Computed values

| Compound | Functional | Remark | Electron injection barrier [eV] | Hole injection barrier [eV] |
|---|---|---|---|---|
| hexagonal Co(0001)/rhombohedral MgTiO3(0001) interface | r2SCAN+rVV10 with HSE06 band edges | this method failed a lab check: a barrier's change between two metals on one substrate | 1.95 | 3.31 |